Computed values

Compound & Symmetry & Theory & Cell volume per atom [Å³ per atom] \\
\hline
Cs2NaInI6 & #123 & PET-OMAD-S (machine-learned potential) & 43.7 \\
TaZrSe2 & #187 & r²SCAN & 21.8 \\